Benchmark for Ba4Al5 (P63/mmc)

Density: lab: 3.88 g/cm³ (single crystal, measured density) | calculated: r2SCAN meta-GGA 3.93 g/cm³; DFT (PBEsol) 4.14 g/cm³
Lattice constant c: lab: 17.782 Å (single crystal, X-ray diffraction) | calculated: r2SCAN meta-GGA 18.04 Å
Lattice constant a: lab: 6.092 Å (single crystal, X-ray diffraction) | calculated: r2SCAN meta-GGA 6.086 Å